Crystal & Space group & Method & Remark & ΔH$_{mix}$ relative to Rb$_{2}$CuAuCl$_{2}$Br$_{4}$ (I4/mmm) and K$_{2}$CuAuCl$_{2}$Br$_{4}$ (I4/mmm) [meV per atom] \\
\hline
K$_{3}$RbCu$_{2}$Au$_{2}$Cl$_{4}$Br$_{8}$ & P$\bar{4}$m2, No. 115 & GGA-PBEsol & doubtful: the cell and its end members may not have kept one structure & 0.001 \\